{"compound": "In4Al2PSb5", "space_group": "P3m1", "method": "DFT-LDA", "calculated gap between filled and empty levels [eV]": 0.000}
{"compound": "Ge3N4", "space_group": "I-43d", "system": "V_{N}[0], 28-atom cell", "method": "DFT (PBEsol)", "calculated gap between filled and empty levels [eV]": 0.000}
{"compound": "HfSnS2Se2", "space_group": "Pm", "method": "revTPSS", "calculated gap between filled and empty levels [eV]": 0.000}
{"compound": "Hf2S3Se", "space_group": "P3m1", "system": "As substituting for S (site 3 of 3), 1 in 12", "method": "vdW-DF-cx", "calculated gap between filled and empty levels [eV]": 0.000}
{"compound": "Pb6Zn2S3Se5", "space_group": "Pm", "system": "Pb_{S}[0] (next to 3 Pb), 32-atom cell", "method": "DFT (PBEsol)", "remark": "doubtful: the moment doesn't fit the electron count, so bands are partly filled on this k-mesh", "calculated gap between filled and empty levels [eV]": 0.000}
{"compound": "Cu2ZnGeSe4", "space_group": "I-4", "system": "Mn substituting for Cu (site 1 of 2), 10% Mn", "method": "DFT (PBE)", "remark": "doubtful: the moment doesn't fit the electron count, so bands are partly filled on this k-mesh", "calculated gap between filled and empty levels [eV]": 0.000}
{"compound": "In2AlP3", "space_group": "P3m1", "system": "Hf_{In} (site 1 of 2), 1 in 8", "method": "HSE06 hybrid DFT", "calculated gap between filled and empty levels [eV]": 0.000}
{"compound": "In5GaAs3Sb3", "space_group": "Pm", "method": "rSCAN", "calculated gap between filled and empty levels [eV]": 0.082}
{"compound": "Al2NP", "space_group": "R3m", "system": "neutral N vacancy, 28-atom cell", "method": "WC", "remark": "doubtful: the moment doesn't fit the electron count, so bands are partly filled on this k-mesh", "calculated gap between filled and empty levels [eV]": 0.000}
{"compound": "GeSiO4", "space_group": "C2221", "system": "N_{O} (site 2 of 2), 12.5% N", "method": "mBJ", "calculated gap between filled and empty levels [eV]": 4.968}
{"compound": "Mo2SeTe3", "space_group": "P3m1", "system": "V_{Te}[0] (site 2 of 3), 24-atom cell", "method": "vdW-DF-cx", "calculated gap between filled and empty levels [eV]": 0.000}
{"compound": "In7GaN8", "space_group": "P3m1", "system": "Pb_{In} (site 5 of 7), 4.76% Pb", "method": "DFT (PBE)", "calculated gap between filled and empty levels [eV]": 0.000}
{"compound": "CdHgTe2", "space_group": "P3m1", "system": "Hg_{Cd}[0], 36-atom cell", "method": "DFT (PBEsol)", "calculated gap between filled and empty levels [eV]": 0.000}
{"compound": "YSc5N6", "space_group": "P2/m", "system": "Y_{Sc}[0] (site 1 of 3), 24-atom cell", "method": "PW91", "calculated gap between filled and empty levels [eV]": 0.000}
{"compound": "NaFeO2", "space_group": "C2/m", "system": "Ag_{Na}, 1 in 8", "method": "DFT (PBEsol)", "remark": "doubtful: the moment doesn't fit the electron count, so bands are partly filled on this k-mesh", "calculated gap between filled and empty levels [eV]": 0.000}
{"compound": "CdHg5S5Se", "space_group": "P3m1", "system": "Br_{S} (site 3 of 5), 1 in 15", "method": "DFT (PBE)", "calculated gap between filled and empty levels [eV]": 0.000}
{"compound": "SnSi2O6", "space_group": "C2", "system": "V substituting for Sn, 1 in 4", "method": "HSE03", "calculated gap between filled and empty levels [eV]": 2.623, "net spin moment of the cell [μB]": 1, "largest spin moment on one atom [μB]": 0.736}
{"compound": "GaAs", "space_group": "Cmc21", "system": "Ge substituting for As, under +1% of biaxial strain in the (10-10) plane, 1 in 16", "method": "DFT (PBEsol)", "calculated gap between filled and empty levels [eV]": 0.000, "calculated widest gap near the Fermi level [eV]": 0.210, "experiment": "undoped GaAs (F-43m): band gap = 1.42 eV (300 K, bulk)"}
{"compound": "Mo2SSe3", "space_group": "P3m1", "system": "Nb substituting for Mo (next to 6 Se), 25% Nb", "method": "HSE06 hybrid DFT", "remark": "doubtful: the moment doesn't fit the electron count, so bands are partly filled on this k-mesh", "calculated gap between filled and empty levels [eV]": 0.000, "net spin moment of the cell [μB]": 0.517, "largest spin moment on one atom [μB]": 0.428}
{"compound": "TaNbO5", "space_group": "Cm", "system": "V_{O}[0] (site 2 of 4), 28-atom cell", "method": "DFT (PBE)", "remark": "doubtful", "calculated gap between filled and empty levels [eV]": 0.778}
{"compound": "Zn6S4SeTe", "space_group": "P3m1", "system": "Al_{Zn} (site 5 of 6), 16.7% Al", "method": "HSEsol", "calculated gap between filled and empty levels [eV]": 0.000}
{"compound": "In2Al5PAs6", "space_group": "P1", "system": "neutral As vacancy (site 4 of 6), 28-atom cell", "method": "DFT (PBE)", "calculated gap between filled and empty levels [eV]": 0.000}
{"compound": "InSc2AlN4", "space_group": "P-4m2", "system": "neutral N vacancy (next to 2 In and 2 Sc), 32-atom cell", "method": "HSE06 hybrid DFT", "calculated gap between filled and empty levels [eV]": 0.000}
{"compound": "Si2GeSn", "space_group": "P-4m2", "system": "Al_{Si}, 1 in 16", "method": "DFT (PBEsol)", "calculated gap between filled and empty levels [eV]": 0.000}
{"compound": "In5NP2As2", "space_group": "R3m", "system": "Se_{P} (site 2 of 2), 25% Se", "method": "r2SCAN+rVV10", "calculated gap between filled and empty levels [eV]": 0.000}
{"compound": "TiSn3S7Se", "space_group": "P3m1", "system": "Bi substituting for Sn (site 3 of 3), 1 in 9", "method": "DFT-LDA", "calculated gap between filled and empty levels [eV]": 0.000}
{"compound": "stannite-type Cu2HgSiTe4", "system": "Ga_{Si}, 1 in 4", "method": "DFT (PBEsol)", "calculated gap between filled and empty levels [eV]": 0.000}
{"compound": "GaAl3Sb2As2", "space_group": "Amm2", "system": "Sb_{i}[0], 32-atom cell", "method": "DFT (PBEsol)", "calculated gap between filled and empty levels [eV]": 0.000}
{"compound": "chalcopyrite AgGaSe2", "space_group": "I-42d", "system": "As substituting for Se, 1 in 16", "method": "DFT-LDA", "calculated gap between filled and empty levels [eV]": 0.000}
{"compound": "InAs", "space_group": "I-4m2", "system": "P substituting for As, under -3% of biaxial strain in the (001) plane, 1 in 16", "method": "DFT (PBE)", "calculated gap between filled and empty levels [eV]": 0.000}
{"compound": "SnOS", "space_group": "P213", "system": "neutral Cu interstitial, 24-atom cell", "method": "TPSS", "calculated gap between filled and empty levels [eV]": 0.000}
{"compound": "CO2", "space_group": "Ima2", "system": "P substituting for O (site 2 of 3), 12.5% P", "method": "HSE06@PBE", "calculated gap between filled and empty levels [eV]": 2.426, "net spin moment of the cell [μB]": 1, "largest spin moment on one atom [μB]": 0.356}